Calculated properties

clean monoclinic HfO2(001) surface, surface Hf atom (bonded to 6 O; 0.8 Å below the adsorbate-free surface's top heavy atom) beside intact adsorbed pyridine, coverage = 0.95/nm2 / r2SCAN ΔSCF on r2SCAN+rVV10 geometries (remark: its lab check passed, but had no case like this; the surface is metastable, as it has a lower form; a bond of the surface opens; less sure for a transition metal in a compound) / XPS chemical shift of Hf 4f7/2 from the substrate component: -0.20 eV / initial-state contribution to the Hf 4f7/2 core-level shift relative to the substrate peak: -0.34 eV / Hf 4f7/2 final-state shift vs. the substrate line: 0.14 eV